First-principles data

crystal  case  method  remark  core-level Ru 3d5/2 binding energy (from the Fermi level, calibrated to one measured line) [eV]  core-level Ru 3d5/2 binding-energy shift (relative to the substrate's own line) [eV]
bare Ru(0001) surface  surface Ru atom (bonded to 9 Ru, and to N of the adsorbate; 0.1 Å above the adsorbate-free surface's top heavy atom) beside reacted N2O (split into N2 (on Ru) and O (on Ru)), surface coverage 0.99 nm⁻²  PBEsol ΔSCF on r²SCAN+rVV10 geometries  other products may be lower  279.95  -0.05